* (100) tetragonal yttrium nickel borocarbide surface (I4/mmm, tetragonal), 5.3 Å thick: CHGNet 0.3.0 (machine-learned potential) E_surf 1.16 J m-2
* monoclinic AlBN₂ (Cm, monoclinic), neutral oxygen interstitial (Oᵢ), 32-atom supercell: HSE06@PBE theoretical largest gap near E_F 3.505 eV, theoretical energy of the lowest unoccupied state relative to the highest occupied state 3.505 eV